Ta(HI)NI2 adsorbed on the N-terminated (10-11) surface of ε-TaN
functional: rev-vdW-DF2
remark: some starts fell apart, so it may be short-lived
length of the Ta–N bond in the adsorbed state: 1.85 Å